| crystal | space group | functional | ΔHf [eV atom⁻¹] |
|---|---|---|---|
| RbKTe5 | Cm | MACE-MPA-0 (machine-learned potential) | -0.56 |
| double perovskite Ba2NiMoO6 | - | r2SCAN+rVV10 | -2.59 |
| Cd3HfSe2Br6 | P2_1/c | PET-OMat-S (machine-learned potential) | -1.07 |
| In2AlN2As | P3m1 | r2SCAN | -0.29 |